Simulation summary

molybdenite (molybdenum disulphide) in P6<sub>3</sub>/mmc, F replacing S complexed with Ta replacing Mo (FS–TaMo), 2H polytype, at the measured lattice, charge 0 by r2SCAN (remark: such values missed their lab check, which had only other elements) → initial-state S 2p BE shift vs. the perfect crystal (avg. of 2 atoms, 3.4 Å from defect center) 0.04 eV, initial-state ΔBE(Mo 3d) vs. defect-free crystal (single atom at r = 4.0 Å from defect center) -0.12 eV, initial-state S 2p BE shift vs. the perfect crystal (avg. of 2 atoms, 4.1 Å from defect center) 0.07 eV, initial-state ΔBE(S 2p) vs. defect-free crystal (single atom at r = 4.5 Å from defect center) 0.14 eV
Co substituting for Al at the coincidence interface of Al-terminated θ-CuAl2(001) with Ti(0001), one solute atom per 1.08 nm², matched at 3:15 surface cells, rotated by 15°, Ti strained by 0.1% and -3.6% by RPBE (remark: not checked against measurements; an idealized interface, with no sites tried inside the Ti; the partner has distorted; may depend strongly on the coverage; the interface was relaxed in a higher electronic state) → min E<sub>seg</sub> vs. substitutional solute in bulk CuAl<sub>2</sub> (E<sub>seg</sub> < 0: segregation favored) -0.97 eV
GaAlAs<sub>2</sub>:Be (P-4m2, [Be] = 3.4×10²⁰ cm⁻³, 3.12% of Ga sites), ordered alloy, periodic array of neutral dopants, at the undoped r2SCAN lattice, no spin-orbit coupling by LAK on r²SCAN geometries (remark: the same calculation in HSE06 missed its lab check) → doping-induced increase in optical bandgap 0.145 eV, optical effective mass of holes m*<sub>opt</sub> 0.489 m_0, unscreened plasma energy ħω_p 0.982 eV
amorphous multicomponent oxide with In, Ga and Zn cations in a mole ratio of 1:1:4, O atom (bonded to 4 Zn; 3.47 Å from the defect) at an O vacancy (charge 0; the missing O was bonded to 3 Zn; nearest metals Zn at 1.6 Å, Zn at 1.7 Å, Zn at 2.1 Å, Zn at 3.0 Å and Zn at 3.0 Å) by LAK on r²SCAN geometries (remark: such values missed their lab check; a learned potential made the glass) → ¹⁷O quadrupolar coupling constant C_Q 1.53 MHz